- Ti₆Al₇ in R3̄m, rhombohedral, point defect Ge_Al (6-fold site), substitution level 1/28: LDA density of states within about 0.4 eV of the Fermi level 0.658 states/eV per atom
- β-InSe in P6₃/mmc, hexagonal, point defect C_Se, substitution level 1/16: rVV10 substitution energy 4.55 eV
- CdZnPbGeAs₄ in I4̄, tetragonal: PET-OMAD-S (machine-learned potential) elastic Debye temperature 223.1 K
- Pb₃Sn₂S₄Se in I4mm, tetragonal, (100) surface plane, film thickness 6.2 Å: HSE06 surface energy 0.37 J/m²
- CdZn₅S₆ in R3, rhombohedral, neutral point defect Hᵢ, supercell size: 24 atoms, reference: pure elements: LDA formation energy 2.02 eV
- PtPS in P2₁3, cubic, (001) surface plane, film thickness 8.7 Å: PET-OMat-S (machine-learned potential) surface energy 0.26 J/m²
- In3NAsSb in Cm, neutral In vacancy (site 2 of 3), 36-atom cell, from the pure elements: PET-MAD-S 1.6 (machine-learned potential) formation energy 1.91 eV
- HfZr₂TiSe₈ in P3m1, trigonal, point defect Sc_Zr (site 1 of 2), substitution level 1/8: optB88-vdW (remark: doubtful: it includes the strain energy of another functional's geometry) substitution energy -0.02 eV
- Hf₃TiS₅Se₃ in Cm, monoclinic, point defect Sb_Se (next to 2 Hf and 1 Ti), substitution level 1/9: r2SCAN+D3(BJ) calculated widest gap near the Fermi level 0.376 eV, calculated gap between filled and empty levels 0.000 eV
- TaNbMoP₃ in Amm2, orthorhombic, neutral point defect Ta_Mo, supercell size: 30 atoms: HSEsol density of states within about 0.4 eV of the Fermi level 0.243 states/eV per atom
- ZrTe in P4/nmm, tetragonal, two-dimensional structure, number of layers: 1: HSE06+D3(BJ) calculated band gap 0.00 eV
- PtPd₅ in C2/m, monoclinic, (100) surface plane, film thickness 9.0 Å: LDA density of states within about 0.2 eV of the Fermi level 2.224 states/eV per atom
- LuAlO3 in Imma, Cd substituting for Al, 1 in 8: PBEsol substitution energy 8.37 eV
- Au₃Cu₅ in Cmmm, orthorhombic: optPBE-vdW density of states within about 0.4 eV of the Fermi level 0.275 states/eV per atom
- Pt5Cu in P4/mmm, (110) surface, 3.9 Å film: HSE06 (remark: doubtful) density of states within about 0.2 eV of the Fermi level 0.769 states/eV per atom
- CdPt2Ga in Fmmm: PET-MAD-S 1.6 (machine-learned potential) volume 16.0 Å³ per atom
- Mg3Al13 in Amm2: PBEsol (remark: doubtful: the k-mesh, or the interpolation on it, may be too coarse) density of states within about 0.4 eV of the Fermi level 0.339 states/eV per atom
- KLiRhF₆ in P312, trigonal: SevenNet-0 (machine-learned potential) formation energy -2.19 eV per atom
- Ba₂MgUO₆ in Fm3̄m, cubic, point defect H_O, substitution level 1/18: HSE06 calculated widest gap near the Fermi level 1.513 eV, calculated gap between filled and empty levels 1.236 eV, net spin moment of the cell 1 μB, largest spin moment on one atom 1.075 μB
- Ca₅Mg in P4/mmm, tetragonal, (110) surface plane, film thickness 5.6 Å: r2SCAN mean distance to the nearest neighbour 3.520 Å, distance between the film's outermost nuclei 2.742 Å, shortest distance between two atoms 3.270 Å
- MnNiF₆ in R3̄, rhombohedral, point defect Mg_Mn, substitution level 1/4: r2SCAN net spin moment of the cell 19 μB, largest spin moment on one atom 2.647 μB
- Ta₂WMoSe₈ in P1, triclinic, point defect Sb_Se (site 7 of 8), substitution level 1/16: HSE06 (remark: doubtful: it includes the strain energy of another functional's geometry) substitution energy 2.16 eV
- CrRu₃ in Imm2, orthorhombic, (100) surface plane, film thickness 8.0 Å: r2SCAN+rVV10 (remark: doubtful: a missing or small moment may come from starting with too little spin, or none) work function 4.37 eV
- L12 ScIr3 in Pm-3m: PBEsol density of states within about 0.4 eV of the Fermi level 0.911 states/eV per atom
- WIr₃, film, in (100) orientation,, film thickness ca. 9 Å, {0001} surface in the underlying hexagonal setting: r2SCAN work function 5.35 eV
- Hf₂Ni₉Al in P4/mmm, tetragonal, point defect Fe_Ni (site 3 of 4), substitution level 1/36: PBEsol density of states within about 0.4 eV of the Fermi level 0.672 states/eV per atom, spin polarisation near the Fermi level -18.61 %, net spin moment of the cell 3.494 μB, largest spin moment on one atom 1.857 μB
- CaNi₃Sb₂ in C2/m, monoclinic, (100) surface plane, film thickness 14.2 Å: r2SCAN work function 4.08 eV
- Ti₆Si₂C in P6̄2m, hexagonal: r2SCAN volume 14.1 Å³ per atom
- Co₂PdNi₂ in I4/mmm, tetragonal, (001) surface plane, film thickness 8.8 Å: PBEsol net magnetic moment 1.07 μB per atom
- As₂Te₃ in P1̄, triclinic, point defect S_As, substitution level 1/14: PBEsol+D3(BJ) (remark: doubtful: it includes the strain energy of another functional's geometry) substitution energy 0.85 eV
- TaNbSi, film, in (110) orientation,, ~9 Å thick ({112} of the parent tetragonal lattice): PBEsol calculated band gap 0.00 eV
- BeAl₂SiN₄ in I4̄2m, tetragonal, point defect Hg_Al, substitution level 1/16: optB88-vdW net spin moment of the cell 0.999 μB, largest spin moment on one atom 0.115 μB